| formula | case | functional | remark | quadrupole coupling C_Q of ¹⁷O [MHz] |
|---|---|---|---|---|
| InGaZnO4 in a low-density amorphous state at 4.75 g/cm³ | O atom (bonded to 1 In, 1 Ga and 1 Zn at 1.87 to 2.16 Å), defect-free, quenched sample 1 | HSE06 on r2SCAN geometries | such values missed their lab check; a learned potential made the glass | -4.54 |